Computed values

Q: What does r2SCAN+SOC give for free carriers (electrons) in Mg2TeSe (space group P3m1)?
A: The peak relaxation-time-normalized power factor at 300 K is 1.9 ×10¹⁰ W/(m K² s), the peak relaxation-time-normalized power factor at 600 K is 5.3 ×10¹⁰ W/(m K² s) and the peak relaxation-time-normalized power factor at 900 K is 9.6 ×10¹⁰ W/(m K² s).

Q: What does r2SCAN+SOC give for free carriers (electrons) in CaCu2P2 (space group I4/mmm) (remark: The undoped crystal's own electrons and holes change the coefficient by 10 μV/K or more up to 10²¹ per cm³ at 300 K, up to 10²¹ at 600 K and up to 10²¹ at 900 K, and the second set's often at heavier doping and lower temperature too. Those values hang on the overlap, and on giving electrons and holes the same relaxation time. r2SCAN can close a real gap)?
A: The thermoelectric power at 900 K and a carrier density of 1e+18 cm⁻³ is -25 μV/K, the thermoelectric power at 900 K and a carrier density of 1e+19 cm⁻³ is -25 μV/K, the thermoelectric power at 900 K and a carrier density of 1e+20 cm⁻³ is -26 μV/K and the thermoelectric power at 900 K and a carrier density of 1e+21 cm⁻³ is -38 μV/K.

Q: What does r2SCAN+SOC give for HfNb3O6 (space group R-3) (remark: The undoped crystal's own electrons and holes change the coefficient by 10 μV/K or more up to 10¹⁸ per cm³ at 900 K, and the second set's often at heavier doping and lower temperature too. Those values hang on the gap, and on giving electrons and holes the same relaxation time. r2SCAN usually makes a gap too narrow. HSE06 gives these bands a gap of 2.00 eV)?
A: The intrinsic Seebeck coefficient at 900 K is 279 μV/K.

Task: estimate the DFT (r2SCAN) result for Hf2S (dihafnium sulfide) (space group P63/mmc).
Answer: electrical resistivity at 300 K 44 μΩ cm

Q: What does r2SCAN+U give for rhombohedral gadolinium chromium borate?
A: The Gd RMS displacement per axis at 298 K is 0.076 Å, the Cr RMS displacement per axis at 298 K is 0.058 Å, the B RMS displacement per axis at 298 K is 0.068 Å and the O RMS displacement per axis at 298 K is 0.081 Å.

Q: What does DFT (r2SCAN) give for AgSn4(PO4)6 (space group P-1) (remark: without LO-TO splitting)?
A: The highest optical phonon frequency at Γ is 1215 cm⁻¹.

Task: estimate the DFT (r2SCAN) result for BiGa2Al(BO3)4 (space group C2) (at 600 K).
Answer: 50% thermal conductivity accumulation frequency 79 cm⁻¹ and 90% thermal conductivity accumulation frequency 261 cm⁻¹

Task: estimate the DFT (r2SCAN) result for Ba3Sc2WO9 (space group P-3m1).
Answer: theoretical bandgap 2.9 eV